1. Ge on P's site in free-standing monolayer phosphorene: r2SCAN+rVV10 (remark: depends on the cell's size; such values missed their lab check) trap level Et − Ev (1+/0) -0.26 eV, donor ionization energy (1+/0) 1.29 eV, vacuum-referenced (+1/0) charge transition level -5.45 eV
2. B2 RhBe: RPBE (remark: not checked against measurements) electron-phonon coupling strength λ 0.357, λtr 0.474, ω_log 21.3 meV
3. non-crystalline InGaZnO4 with 6.9 surface OH per nm², reaction O-AlMeCl* + H2O → O-AlCl(OH)* + CH4 (co-reactant's ligand exchange; following O-H* + AlMe2Cl → O-AlMeCl* + CH4; the grafted Al is bonded to one O and one OH of the surface), slab model with a 1.16 nm² lateral cell: RPBE//r2SCAN+rVV10 (remark: not checked against measurements; one patch of a glass that a learned potential made) adsorption energy prior to reaction, negative for binding -0.27 eV
4. neutral complex [Sn(H2PO4)(OH)3(H2O)2] in water, octahedral, singlet, ligand bound by 1 phosphoryl O, protonated at phosphoryl O ×2; ligand, in any protonation state: phosphate: B3LYP-D4/C-PCM with no outer waters bond length from Sn to the ligand's phosphoryl O 2.089 Å, shortest Sn–OH bond length 1.996 Å, length of the longest tin–hydroxide bond 2.041 Å, min. Sn–water bond length 2.229 Å, longest Sn–OH2 bond length 2.239 Å
5. loss of PF3 from Ir(PF3)2 to give Ir(PF3) in the gas phase: PBE0-D3(BJ)//ωB97X-D3(BJ) (remark: not checked against measurements) bond dissociation energy (BDE) at 0 K 1.65 eV
6. TiAlN2 [I41/amd], Ag on N's site, an ordered alloy: r2SCAN meta-GGA (remark: not checked against measurements) defect formation energy of dissolved Ag, chemical potentials set by bulk Ag and N2 11.10 eV
7. Ru_2 on TiN(111) with the next N plane completely substituted by NH groups, most stable isomer lying flat on the surface: r2SCAN+rVV10 (remark: an idealized termination) shortest intracluster Ru–Ru distance 2.30 Å, shortest bond length to surface N 2.02 Å, cluster net charge from Bader analysis 0.78 e, sum of the Hirshfeld spin moments of the cluster atoms 2.4 Bohr magnetons, cluster adhesion energy referenced to the unrelaxed gas-phase cluster in its supported shape (positive means bound) 2.33 eV
8. surface reaction chd(ads) → cyclo[CH2CHCHCHCHCH](ads) + H(ads) on W(110), chd: 1,3-cyclohexadiene: RPBE//rev-vdW-DF2 reaction barrier measured from the adsorbed reactant 0.22 eV, apparent activation barrier, referenced to the gas-phase reactant -0.91 eV
9. reaction CuI* + SiH3* → Cu* + SiH3I* on Cu(111): harmonic transition-state theory on optB88-vdW//rev-vdW-DF2 (remark: the same calculation in rev-vdW-DF2 missed its lab check on barriers) base-10 logarithm of the per-site forward rate constant in s⁻¹ at 200 °C and unit coverages 0.7, base-10 logarithm of the per-site forward rate constant in s⁻¹ at 300 °C and unit coverages 2.7, base-10 logarithm of the per-site forward rate constant in s⁻¹ at 400 °C and unit coverages 4.0, log10 kb (s⁻¹ per site, unit coverages) at 300 °C 12.4
10. the gas-phase dissociation LaCl2I → LaCl2 + I: B2GP-PLYP-D3(BJ)//ωB97X-D3(BJ) (remark: not checked against measurements; includes a large, rough spin-orbit shift) bond dissociation energy (BDE) at 0 K 3.92 eV
11. non-crystalline Ta2O5 with 4.7 surface OH groups per square nanometer, reaction BuPO3H2 → PC4H10O3* + H* (BuPO3H2 = butylphosphonic acid), at a gas pressure of 10 Pa, in a 1.27 nm² simulation cell: transition-state theory on ωB97M-V//r2SCAN+rVV10 (remark: r2SCAN+rVV10 missed its lab check on sticking probabilities; a higher saddle may lie on the way; no saddle was found; one patch of a glass that a learned potential made; the product can fall back, so it assumes a further step that takes 1 s; the slab has a lower form) log10 of the site-normalized net reaction rate in s⁻¹ at 150 °C, with competing channels neglected 4.3, log10 of the site-normalized net reaction rate in s⁻¹ at 250 °C, with competing channels neglected 4.3, log10 of the site-normalized net reaction rate in s⁻¹ at 350 °C, with competing channels neglected 3.8, log10 of the site-normalized net reaction rate in s⁻¹ at 450 °C, with competing channels neglected 1.2
12. hydroxylated (101) surface of α-cristobalite SiO2, 4.9 OH nm⁻², all single silanols, reaction O-HfI3* + H2O → O-HfI2(OH)* + HI (co-reactant's ligand exchange; following O-H* + HfI4 → O-HfI3* + HI; the grafted Hf is bonded to one O and one OH of the surface), slab model with a 1.63 nm² lateral cell: transition-state theory on rev-vdW-DF2//r2SCAN+rVV10 (remark: r2SCAN+rVV10 missed its lab check on barriers; the products lie above the transition state) log k (base 10, s⁻¹) referenced to the adsorbed state, T = 400 °C 7.4
13. clean (110) surface of Mo, reaction AlMe2* → AlMe* + Me* (further dissociation; following AlMe3 → AlMe2* + Me*; the grafted Al is bonded to three Mo of the surface), slab model with a 1.12 nm² lateral cell: rev-vdW-DF2//r2SCAN+rVV10 (remark: not checked against measurements) E_act 0.03 eV, reverse barrier height Eb,rev 0.30 eV
14. the gas-phase abstraction Ru(chd)(CO)3 + CH3 → Ru(cyclo[CH2CHCHCHCHCH])(CO)3 + CH4, chd: 1,3-cyclohexadiene: ωB97M-V//ωB97X-D3(BJ) (remark: this method missed its lab check on activation energies) ΔH‡(298 K) relative to separated reactants on the doublet surface 33.5 kJ mol⁻¹
15. 3R-zirconium dichloride [R3m]: optB88-vdW//rev-vdW-DF2 (remark: not checked against measurements) harmonic-phonon reaction free energy for formation from solid Zr and Cl2 gas (200 °C, 1 bar) -1.630 eV atom⁻¹, harmonic-phonon reaction free energy for formation from solid Zr and Cl2 gas (300 °C, 1 bar) -1.569 eV atom⁻¹, harmonic-phonon reaction free energy for formation from solid Zr and Cl2 gas (400 °C, 1 bar) -1.510 eV atom⁻¹
16. a-SiO2 (low density) containing one interstitial Cu atom, q = 0, average of the lowest-energy sites of the cells: PBEsol on r2SCAN geometries (remark: not checked against measurements; the glass is a bond-switching model) incorporation energy with respect to bulk Cu 3.62 eV, solution energy referenced to the isolated Cu atom -0.46 eV
17. one N atom replacing one O atom in amorphous In-Ga-Zn oxide (In:Ga:Zn atomic ratio 1:4:1), O site, d(Ga–O) = 1.87, 2.10 Å and d(In–O) = 2.18 Å in the defect-free cell: r2SCAN meta-GGA (remark: a learned potential made the glass; not checked against measurements, and a related check on crystals missed; the RPA puts such levels lower in energy; one site in one model) trap depth Ec − Et (1+/1−) 0.80 eV
18. indium gallium oxide (amorphous, 2 In per 1 Ga), Ga atom (bonded to 4 O; 3.78 Å from the defect) at an O vacancy holding one H (charge -1; as H on metal; the missing O was bonded to 3 In and 1 Ga; nearest metals In at 1.7 Å, Ga at 2.2 Å, In at 2.2 Å, Ga at 2.5 Å and Ga at 3.5 Å): r2SCAN meta-GGA (remark: such values missed their lab check; a learned potential made the glass; metals trap two of the electrons, and in HSE06 such forms are almost never as stable as charge +1) NQCC C_Q for Ga-71 17.5 MHz, asymmetry parameter of the nuclear quadrupole interaction 0.55
19. the reaction CHOH* → COH* + H* on Ru(10-11): rev-vdW-DF2 breaking C-H bond distance at the TS 1.44 Å, magnitude of the imaginary vibrational wavenumber at the saddle point, slab kept rigid 448 cm^-1, net adsorbate charge at the transition state from Bader analysis -0.35 e
20. amorphous indium zinc oxide (In:Zn = 2:1 in atomic ratio) with interstitial oxygen, at a site where it rests at charge 0 as a peroxide ion, with O bonded to In at 2.07 Å, In at 2.37 Å, and O bonded to Zn at 2.02 Å, In at 2.26 Å, In at 2.28 Å, Fermi level at the conduction band minimum, against ½O2: HISS (remark: a learned potential made the glass; not checked against measurements, and a related check on crystals missed; a single hole may be bound too weakly; one site in one model; includes a lasting rearrangement of the glass) E_f (q = -1) 0.45 eV
21. splitting of the silicon–nitrogen bond of Si(OH)2-NH in the Si(OH)2NH(SiH2NH) ring, a molecular model of silicon nitride, on reaction with H3PO4 in water, with 3 extra explicit water molecules and 1 M etchant, via an associative route: ωB97M-V/C-PCM//B3LYP-D4 (remark: this method missed its lab check; the change with temperature is unreliable; rough, as its top isn't a saddle; ωB97M-V's Si-N barriers are far below those from measured etch rates) log10 of the per-bond transition state theory rate in s⁻¹ at 80 °C in 1 M etchant 9.8, log10 of the per-bond transition state theory rate in s⁻¹ at 160 °C in 1 M etchant 8.4
22. reaction P(CF3)3(g) + e⁻ → P(CF3)2(g) + CF3⁻(g): PBE0-D3(BJ)//ωB97X-D3(BJ) (remark: not checked against measurements) minimum energy thermochemically required for the reaction at 0 K 1.26 eV
23. gallium zinc oxide (amorphous, 2 Ga per 1 Zn), O atom (bonded to 2 Ga and 1 Zn; 3.08 Å from the defect) at interstitial H (charge -1; as H on metal; nearest metals Ga at 1.7 Å, Ga at 1.8 Å, Ga at 3.2 Å, Ga at 3.3 Å and Ga at 3.6 Å): r2SCAN meta-GGA (remark: not checked against measurements; a learned potential made the glass; usually not the lowest form at this charge; includes a lasting rearrangement of the glass; without the cell's charged background, about 0.2 eV higher per unit of positive charge; with the core hole its sign may differ) initial-state contribution to the O 1s binding energy shift from the average over O atoms in the defect-free film -0.54 eV, O 1s binding energy shift in the initial-state approximation, relative to the same atom without the defect 0.01 eV
24. anatase TiO2 [I41/amd], Cu on Ti's site, charge -1, spin 1, about D2d symmetry, nucleus: Ti with 6 O at 1.87 to 1.98 Å, 3.74 Å from the atom with the most spin, mean of 4 alike: DD-PBE0 on HSE06 geometries (remark: hardly checked against measurements for such a metal) ⁴⁷Ti Fermi contact term a_iso -1.83 MHz, anisotropic HFCC b(⁴⁷Ti) in A∥ = A_iso + 2b -0.49 MHz